Simulation summary

- 4H-CSi, C–P defect pair (C_{i}–P_{C}), polytype 4H, defect charge -1, local symmetry C1: PBEsol at r2SCAN's lattice d(C–C) at the defect 1.455 Å